Calculated properties

[r²SCAN] Ni2Al (space group P-3m1): magnetic moment = 0.00 μ_B/atom
[HSE] Cs2Cu2TiSe4 (space group #132): theoretical band gap = 2.25 eV
[HSE06+D3] GaSeBr (space group #160): theoretical band gap = 2.72 eV
[r²SCAN] CaAuIn2 (space group Cmcm): density = 8.20 g/cm3, energy relative to competing phases = -20 meV/atom, atomisation energy per atom = 3.21 eV/atom, DOS at the Fermi level = 0.27 per eV per atom
[r²SCAN] Y2Zr3O9 (space group P-1): electronic dielectric constant = 4.51, lowest zone-centre optical mode frequency = 84 1/cm, ω_max(Γ) with LO–TO splitting = 776 1/cm, average frequency ω_avg of the polar lattice vibrations = 174 1/cm
[r²SCAN] GeHSeF (space group #4): magnetic moment = 0.00 μ_B/atom
[r²SCAN] Zn3Si2S3 (space group #160): ΔEf = -0.46 eV/atom
[r²SCAN] KLaS2 (space group #166): electronic dielectric constant = 4.35, lowest zone-centre optical mode frequency = 96 1/cm, ω_max(Γ) with LO–TO splitting = 290 1/cm, static birefringence = 1.04, frequency of the softest polar mode = 150 1/cm
[self-consistent phonons (a learned potential corrected by r²SCAN, on DFT's structure as the potential relaxed it when warm)] Na2ThTi3O9 (space group #165), temperature: 300: static ω_min in the supercell (SCPH, r2SCAN-corrected ML potential, T = 300 K) = 45 1/cm, lowest static phonon frequency among unit-cell-doubling modes at 300 K from SCPH using an r²SCAN-corrected interatomic potential = 45 1/cm, static SCPH frequency of the lowest zone-center optical mode at 300 K using an r2SCAN-corrected MLIP = 67 1/cm, anharmonicity score σ^A with quantum zero-point fluctuations at 300 K from SCPH using an r2SCAN-corrected machine-learned potential = 0.28, mean atomic volume at 300 K by SCPH with an r²SCAN-corrected machine-learned force field = 11.43 Å³/atom, F_vib(300 K, SCPH, r2SCAN-corrected MLIP) = 32.5 meV/atom
[r²SCAN, for the best-conducting or the mean polarisation] Mg3V2Al18 (space group #227) (remark: above a zero of ε1 at 0.50 eV that is too damped to count): energy of the lowest-lying plasmon mode for the most conducting or the mean polarization = 16.15 eV
[r²SCAN] Ba3Pd2Bi2S (space group #63): ΔEf = -1.04 eV/atom
[r²SCAN with spin-orbit coupling] Tl2PdSe2 (space group #71): E_inv (r2SCAN, negative for inverted bands) = 1.55 eV